r2SCAN meta-GGA predicts that Sr6Pd2Au in P-31m, no. 162 has a Drude plasma frequency of 2.16 eV, an rms Fermi velocity ⟨v_F²⟩^(1/2) of 3.46 ×10⁵ m/s, an electrical resistivity times electron MFP of 39.8 ×10⁻¹⁶ Ω m², a minimum unscreened plasma frequency of 1.90 eV, a highest plasma frequency ωp in any direction of 2.27 eV and a best-axis ρλ of 37.8 ×10⁻¹⁶ Ω m².
r2SCAN meta-GGA predicts that Ba2CaAl2Ge2 in Immm, no. 71 has a per-atom electron population of the occupied Ba(5p) states of 6.0, a centre of gravity of the occupied Ba 5p states with respect to the Fermi energy of -14.26 eV, a per-atom electron population of the occupied Al(3p) states of 2.5, a centre of gravity of the occupied Al 3p states with respect to the Fermi energy of -2.89 eV, a per-atom electron population of the occupied Ge(4s) states of 1.5 and a centre of gravity of the occupied Ge 4s states with respect to the Fermi energy of -8.42 eV.
r2SCAN meta-GGA gives SrY3Rh8 in R3m an elastic stiffness constant C11 of 239 GPa, an elastic stiffness constant C12 of 116 GPa, an elastic stiffness constant C13 of 106 GPa, an elastic stiffness constant C33 of 247 GPa, an elastic stiffness constant C44 of 52.6 GPa and an elastic stiffness constant C14 of -12.7 GPa.
r2SCAN meta-GGA predicts that Ti2IrPt in P4/mmm has an EFG Vzz (Ti) of 0.18 ×10²¹ V/m², an asymmetry parameter of the electric field gradient at Ti of 0.00, an absolute value of the nuclear quadrupole coupling constant of titanium of 1.06 MHz and a highest ν_NQR(Ti) of 0.227 MHz.